Computed values

crystal; system; theory; remark; ΔE_mix vs. isostructural 2D SnPtS4 and 2D SnPtSe4 [meV/atom]
Sn2Pt2Se5S3; sheet; PBE; doubtful: it includes the strain energy of another functional's geometry; 16.75